DFT results

Al₂B₄P₃N₃ in C2, #5 by MACE-MPA-0 (machine-learned potential) (remark: doubtful: the cell and its end members may not have kept one structure) → E_mix (ref. AlB₂N₃ and AlB₂P₃, both I-4m2) 362.9 meV per atom